First-principles data

Crystal, Case, Theory, Remark, Quadrupole coupling C_Q of ¹⁷O [MHz], Field-gradient asymmetry η
amorphous InGaZnO4 generated with a cooling rate of 3 K/ps, "O atom (bonded to 3 In; to 3 In and 1 Ga without the defect; 2.63 Å from the defect) at an O vacancy (charge +2; the missing O was bonded to 1 In, 1 Ga and 1 Zn; nearest metals Zn at 2.2 Å, Ga at 2.5 Å, In at 2.7 Å, Ga at 3.2 Å and In at 3.4 Å)", r2SCAN, such values missed their lab check; a learned potential made the glass, 4.20, 0.57